DFT results

As2Au3La in No. 2, Ba substitutional on La, 1 in 4 by PBEsol → lattice constant a 4.380 Å, lattice constant b 7.863 Å, lattice constant c 8.565 Å, mean distance from the doped site to its 12 nearest neighbours 3.368 Å, change in volume per atom 0.120 %
ordered Hg0.75Zn0.25Te (11-20) surface in No. 160, 9.1 Å film by HISS → theoretical smallest direct gap 1.778 eV